Calculated properties

| compound | theory | remark | result |
|---|---|---|---|
| Ca3WO6(010) grown on SiGe(110) | r2SCAN+rVV10 | - | separation work 1.77 J/m2; d_min (film–substrate) 1.70 angstrom; potential step due to the interface dipole -1.91 eV |
| P-4m2 AlGaAs2(100) [zincblende (110)] on I4/mmm La2O2Te(101) | r2SCAN+rVV10 | - | separation work 0.38 J/m2; d_min (film–substrate) 3.13 angstrom; potential step due to the interface dipole 1.21 eV |
| C2/m NbTe2(20-1) on P21/m Ir4Si5(100) | r2SCAN+rVV10 | - | separation work 1.21 J/m2; d_min (film–substrate) 2.57 angstrom; work function difference (NbTe2 minus Ir4Si5) 0.33 eV |
| Sc5Si3 contact to Si(110), with W segregation | r2SCAN with HSE06 band edges | this method failed its lab check | electron Schottky barrier 0.21 eV; hole Schottky barrier 0.91 eV |
| In0.3125Al0.625Ga0.0625As0.625P0.375/GaAs on GaAs(001) | HSE06 + SOC | - | barrier height for electrons going from In0.3125Al0.625Ga0.0625As0.625P0.375 to GaAs -0.182 eV; barrier height for holes going from In0.3125Al0.625Ga0.0625As0.625P0.375 to GaAs -0.451 eV; theoretical bandgap of In0.3125Al0.625Ga0.0625As0.625P0.375 1.937 eV; theoretical bandgap of GaAs 1.304 eV |
| crystalline Be3Ni/a-HfSiO4 gate stack, with 4.5 O/nm² at the interface | DFT (r2SCAN) | a learned potential made the glass; this method failed its lab check | WF_eff 3.843 eV |
| rhombohedral BaTiO3(11-20)/AlP(110) heterostructure | r2SCAN+rVV10 with HSE06 band edges | - | barrier height for holes going from BaTiO3 to AlP -3.17 eV; barrier height for electrons going from AlP to BaTiO3 -1.77 eV |
| crystalline W3Ta/a-ZrO2 gate stack, with 7 O/nm² at the interface | DFT (r2SCAN) | a learned potential made the glass | metal work function after separation from the dielectric 5.555 eV; work per unit area to separate the interface without relaxation 2.748 J/m2 |
| Sn(100)/1L antimonene junction | r2SCAN+rVV10 with HSE06 band edges | this method failed a lab check: a barrier's change between two contacts, against spectra | electron Schottky barrier 0.72 eV; hole Schottky barrier 0.75 eV |
| Nb5B6(010) grown on La2GeI2(0001) | r2SCAN+rVV10 | this method failed a lab check: work of separation | separation work 0.97 J/m2 |
| ScNi5 contact to AlN(0001) | r2SCAN with HSE06 band edges | this method failed its lab check | electron Schottky barrier 3.13 eV; hole Schottky barrier 2.48 eV |
| β-Ga2O3/β-(Al0.375Ga0.625)2O3 (substrate: β-Al0.75In0.25GaO3(001)) | a dielectric-dependent hybrid + SOC | this method failed a lab check: barrier for holes | barrier height for holes going from β-Ga2O3 to β-(Al0.375Ga0.625)2O3 0.040 eV |